Calculated properties

Calculations on Rh2IrGa3 (P4/mmm) with r2SCAN yield a B0 of 222 GPa.
With r2SCAN, we obtain for Ca2Ni4CuGe3 (P-4m2) a B0 of 109 GPa.
Calculations on Hf2Al3Ge3 (P-4m2) with r2SCAN yield a B0 of 113 GPa.
With r2SCAN+U, we obtain for CsVO(PO4) (P212121) a B0 of 28 GPa.
Calculations on SrMgGa2Al (I-4m2) with r2SCAN yield a B0 of 54 GPa.
Calculations on Ca3PtIn5 (P-62m) with r2SCAN yield a B0 of 52 GPa.
With r2SCAN, we obtain for VRh6Pt (P4/mmm) a B0 of 278 GPa.
With r2SCAN+rVV10, we obtain for In2CrSe4 (Imma) a B0 of 62 GPa.
With r2SCAN, we obtain for TaMo8 (I4/mmm) a B0 of 266 GPa.
Calculations on Ba2As2S5 (Pca21) with r2SCAN+rVV10 yield a B0 of 31 GPa.
Calculations on Ca3TiNb3N8 (R-3m) with r2SCAN yield a B0 of 185 GPa.
With r2SCAN+rVV10, we obtain for BOS (Pm) a B0 of 46 GPa.